First-principles data

1. orthorhombic W2MoCo3 intermetallic (Pmm2, orthorhombic), neutral missing Mo atom (v_Mo), 36-atom cell: r2SCAN meta-GGA density of states within about 0.4 eV of the Fermi energy 0.848 states/eV per atom, spin polarization P close to the Fermi level -23.41 %, M_tot per cell 22.94 Bohr magnetons, max. atomic spin moment ms 1.658 Bohr magnetons
2. tetragonal RuAl3 intermetallic (P4_2/mnm, tetragonal), Al-site In (In_Al) (9-fold site), 1 in 24: MS2 (remark: doubtful: it includes the strain energy of another functional's geometry) substitution energy 0.65 eV
3. La3B2N4 (Immm), (100) surface, 3.6 Å film: HSEsol+SOC (remark: doubtful: it includes the strain energy of another functional's geometry) surface energy σ 1.07 J/m2
4. trigonal ordered K0.5Na0.5CuTe (11-20) surface (P-3m1, trigonal), 6.6 Å film: HSE06 hybrid DFT CBM depth below vacuum 2.56 eV
5. monoclinic Ag3In intermetallic (C2/m, monoclinic), In-site Ge (Ge_In), 1 in 8: GGA-PBEsol substitution energy 0.64 eV
6. orthorhombic La2Rh2Ga intermetallic (Cmce, orthorhombic), (110) facet, 10.1 Å film: r2SCAN meta-GGA E_vac − EF 3.08 eV
7. rhombohedral RuTlF6 (ruthenium thallium fluoride) (R-3m, rhombohedral), (11-20) facet, 7.7 Å film: SCAN+rVV10 VBM depth below vacuum 8.57 eV
8. orthorhombic ordered Mg0.5Zn0.5In2SiN4 (Amm2, orthorhombic): MS2 CBM effective mass 0.16 m_e
9. orthorhombic Sc5HfZn6 intermetallic (Cmmm, orthorhombic), (010) facet, 20.9 Å film: GGA-PBEsol E_vac − EF 3.87 eV
10. tetragonal BaRuIrAs2 (barium ruthenium iridium arsenide) (I-4m2, tetragonal), (100) facet, 4.1 Å film: GGA-PBEsol E_vac − EF 4.30 eV
11. triclinic TiHfTaSe6 (titanium hafnium tantalum selenide) (P1, triclinic), neutral missing Ta atom (v_Ta), 36-atom cell: HSE06+D3(BJ) density of states within about 0.4 eV of the Fermi energy 0.191 states/eV per atom
12. rhombohedral BaLa3 intermetallic (R-3m, rhombohedral): GGA-PBEsol Debye temperature (elastic) 148.1 K
13. hexagonal Sc3CoIn intermetallic (P6_3/mmc, hexagonal), Co-site Rh (Rh_Co), 1 in 6: r²SCAN+rVV10 density of states within about 0.4 eV of the Fermi energy 0.756 states/eV per atom
14. tetragonal Zr4RuRh intermetallic (P4/mmm, tetragonal), (101) facet, 9.4 Å film: HSE06 hybrid DFT density of states within about 0.2 eV of the Fermi energy 0.640 states/eV per atom
15. ThBrCl (P21/m): rVV10 B0 32 GPa
16. Ga4Al3As7 (P1), neutral Al-on-Ga antisite (site 1 of 2), 42-atom cell: TPSSh theoretical largest spacing between adjacent energy levels near the Fermi level 2.037 eV, theoretical energy gap between occupied and unoccupied states 2.037 eV